Calculated properties

Ba<sub>2</sub>TiNbO<sub>6</sub> [Fm-3m] by r2SCAN+D3(BJ)-ATM → formation enthalpy -3.33 eV atom⁻¹
ordered Cd<sub>0.75</sub>Hg<sub>0.25</sub>SbAs [R3m], under biaxial strain of +1.5% in the (0001) plane by r²SCAN → near-Fermi-level density of states (DOS, window half-width ≈ 0.4 eV) 0.373 states/eV per atom, mean in-plane stress σ<sub>∥</sub> (positive = tensile) 1.076 GPa
CaSb<sub>2</sub>SnO<sub>6</sub> [R3] by r²SCAN → CBM effective mass 0.65 m_e
Rb<sub>2</sub>Po [I4/mmm] by PBEsol → total (electronic + ionic) dielectric constant 6.3
ordered Al<sub>1.5</sub>In<sub>0.5</sub>S<sub>2</sub>Se [Cm] by SevenNet-0 (machine-learned potential) → volume 27.4 A^3/atom
ordered Cd<sub>0.8</sub>Hg<sub>0.2</sub>S<sub>0.6</sub>Te<sub>0.4</sub> [R3m] by LDA → formation enthalpy -0.43 eV atom⁻¹
KLi<sub>2</sub>P [Pmmn] by HSEsol → calculated band gap E<sub>g</sub> 1.69 eV
Ta<sub>3</sub>Nb<sub>4</sub> [I4/mmm], under biaxial strain of -0.8% in the (001) plane by r2SCAN+SOC → near-Fermi-level density of states (DOS, window half-width ≈ 0.2 eV) 1.413 states/eV per atom, energy difference ΔE with respect to the unstrained lattice 1.757 meV atom⁻¹, mean in-plane stress σ<sub>∥</sub> (positive = tensile) -1.742 GPa
TaRuIrAl [Pmmm] by HSE06 (remark: doubtful: it includes the strain energy of another functional's geometry) → formation enthalpy -0.82 eV atom⁻¹
MgScNO [P4/mmm] by PBEsol → calculated minimum direct band gap 0.792 eV
ordered LiSrBr<sub>0.5</sub>Cl<sub>2.5</sub> [P1] by HSE06 (remark: without LO-TO splitting) → highest Γ-point phonon frequency 297 cm⁻¹
Ag<sub>3</sub>CuCl<sub>4</sub> [I-42m] by GFN1-xTB (tight binding) (remark: without LO-TO splitting) → highest Γ-point phonon frequency 247 cm⁻¹